{"formula": "Ba₂ZnWO₆", "sg": "Fm3̄m", "xc": "BEEF-vdW", "lowest optical phonon at the zone centre (negative if imaginary) [cm⁻¹]": 99.77}
{"formula": "V2Au", "sg": "C2/m", "case": "-0.8% uniaxial strain along [001]", "xc": "r²SCAN+SOC", "volume [Å³/atom]": 14.5}
{"formula": "Au₂In", "sg": "I4/mmm", "xc": "r2SCAN", "bulk modulus [GPa]": 100}
{"formula": "MgZrO₃", "sg": "R32", "xc": "r2SCAN", "energy of formation [eV/atom]": -3.32}
{"formula": "Mg₆IrRh₂", "sg": "P3̄m1", "xc": "HSE06", "energy of formation [eV/atom]": -0.42}
{"formula": "Sc₂ZrMg", "sg": "Pmm2", "xc": "LDA", "density of states within about 0.2 eV of the Fermi level [states/eV per atom]": 1.314, "mean Fermi velocity [10⁵ m/s]": 2.118}
{"formula": "LaRhAs", "sg": "P6₃/mmc", "xc": "PBEsol+DMFT", "largest lasting moment of a d shell in the paramagnet [μB]": 0.098, "largest instantaneous moment of a d shell [μB]": 1.182, "mass enhancement of the quasiparticles": 1.100}
{"formula": "K₂ThSnS₄", "sg": "P2/m", "xc": "SevenNet-0 (machine-learned potential)", "energy of formation [eV/atom]": -1.37}
{"formula": "ScAgS₂", "sg": "P3m1", "xc": "SevenNet-0 (machine-learned potential)", "remark": "without LO-TO splitting", "top optical phonon [cm-1]": 315}
{"formula": "Y₂RhSi", "sg": "Amm2", "xc": "MACE-MPA-0 (machine-learned potential)", "remark": "without LO-TO splitting", "top optical phonon [cm-1]": 265}
{"formula": "SrAu₂AlSn", "sg": "Imm2", "xc": "r2SCAN", "density [g/cm³]": 8.892, "mean distance to the nearest neighbour [Å]": 2.732, "lattice constant a [Å]": 4.493, "lattice constant b [Å]": 4.546, "lattice constant c [Å]": 11.47, "mean distance from the Al site to its 5 nearest neighbours [Å]": 2.628}
{"formula": "LaAu₂ZnGa₂", "sg": "P3̄m1", "xc": "r2SCAN", "lattice constant a [Å]": 4.398, "lattice constant c [Å]": 7.171, "density [g/cm³]": 10.20, "mean distance to the nearest neighbour [Å]": 2.718}